Simulation summary

Formula, Symmetry, Case, Method, EA [eV]
HfTiS4, C2/m, "sheet, 3 layers", HISS, 5.46
pyrite-type GeN2 (001) surface, -, 11.7 Å film, PBEsol, 3.84
InAlAsSb, P3m1, "(11-20) surface, 4.3 Å film", WC, 3.55
Cs4BeP2, R-3m, "(11-20) surface, 6.0 Å film", HSE06, 0.91